DFT results

At the HSE06 + one-dimensional multiphonon theory level, Ru on Zn's site in wurtzite ZnO in P63mc (net spin 5 μB at charge +1 and 4 μB at charge 0) (remark: other routes probably dominate; depends on where the coupling is taken; such values missed their lab check badly, and real capture can be far faster) shows a σn (direct multiphonon, 300 K, q = +1) of 1.5e-16 cm², a σn (direct multiphonon, 150 K, q = +1) of 1e-16 cm², a σn (direct multiphonon, 450 K, q = +1) of 1.8e-16 cm², an electron capture coefficient Cn at 300 K by direct multiphonon capture, initial charge state +1 of 3.6e-09 cm³/s and an activation energy of the electron capture cross-section near 300 K, charge state +1 of 0.01 eV.

According to r2SCAN + one-dimensional multiphonon theory with HSE06 coupling, the vacancy-yttrium pair (V_O–Y_Al) in α-aluminum oxide (μ_tot(q = 0) = 0 μB, μ_tot(q = -1) = 1 μB) (remark: such values missed their lab check badly, and real capture can be far faster) has a σn (direct multiphonon, 300 K, q = 0) of 1.6e-16 cm².

According to HISS + one-dimensional multiphonon theory with HSE06 coupling, an oxygen–indium divacancy (V_O–V_In) in c-indium(III) oxide (at the In site with 6 O neighbors (average distance 2.19 Å), spin moment 1 μB in the 0 charge state and 0 μB in the -1 charge state) (remark: one charge is never the lowest (negative U); other routes probably dominate; such values missed their lab check badly, and real capture can be far faster) has a σn (direct multiphonon, 300 K, q = 0) of 3.5e-17 cm².

According to r2SCAN + one-dimensional multiphonon theory with HSE06 coupling, Al on Ga's site next to a vacancy of Zn in InGaZnO4 in P2/m (with its cations ordered, net spin 1 μB at charge +1 and 0 μB at charge 0) (remark: one charge is never the lowest (negative U); the spin is unsure; from an extrapolated curve; other routes probably dominate; such values missed their lab check badly, and real capture can be far faster) has a σn (direct multiphonon, 300 K, q = +1) of 4.4e-15 cm².

According to r2SCAN + one-dimensional multiphonon theory with HSE06 coupling, Sc on Si's site next to a vacancy of Si in 4H-SiC in P63mc (on the quasi-cubic site of Si and the quasi-cubic site of Si, net spin 2 μB at charge -1 and 3 μB at charge -2, in a metastable form at charge -2) (remark: the same atoms are lower as another defect; the spin is unsure; a lower electronic state was found; the pair isn't bound at some charges; the carrier changes its orbital on the way; one vibration describes it poorly; such values missed their lab check badly, and real capture can be far faster) has a σn (direct multiphonon, 300 K, q = -1) of 1.3e-18 cm².

At the HSE06 + one-dimensional multiphonon theory level, nitrogen at an interstitial site (N_i) in HZO in #7 (total magnetic moment 1 μB for q = +2 and 0 μB for q = +1, metastable configuration at q = +1) (remark: from an extrapolated curve; other routes probably dominate; such values missed their lab check badly, and real capture can be far faster) shows a σn (direct multiphonon, 300 K, q = +2) of 6.1e-22 cm², a σn (direct multiphonon, 150 K, q = +2) of 2.7e-23 cm², a σn (direct multiphonon, 450 K, q = +2) of 1.4e-20 cm², an electron capture coefficient Cn at 300 K by direct multiphonon capture, initial charge state +2 of 5.3e-15 cm³/s and an activation energy of the electron capture cross-section near 300 K, charge state +2 of 0.18 eV.

At the HISS + one-dimensional multiphonon theory with HSE06 coupling level, Ge on Ga's site next to a vacancy of Ga in wurtzite GaN in P63mc (net spin 3 μB at charge +1 and 2 μB at charge 0) (remark: the spin is unsure; such values missed their lab check badly, and real capture can be far faster) shows a hole capture cross section by direct multiphonon emission at 300 K for the defect in charge state 0 of 7.7e-17 cm².

According to HISS + one-dimensional multiphonon theory with HSE06 coupling, a substitutional zinc impurity at the gallium site (Zn_Ga) in beta-gallium(III) oxide in #12 (Ga site, CN = 4 (O), d_avg = 1.84 Å, M = 2 μB (q = +1), 1 μB (q = 0), metastable at q = 0) (remark: the host also self-traps holes; such values missed their lab check badly, and real capture can be far faster) has a hole capture cross section by direct multiphonon emission at 300 K for the defect in charge state 0 of 5.3e-15 cm².